DFT results

O vacancy with 2 added H atoms near the amorphous Al2O3/amorphous InGaZnO4 interface, d_int = 1.5 Å (in a-InGaZnO4, from interface #1) by HSE (remark: one site in one model; the passivant doesn't stay bonded at the defect) => integrated spin density in charge state +3 1 μ_B, maximum Hirshfeld spin moment on a single atom (Ga), charge state +3 0.35 μ_B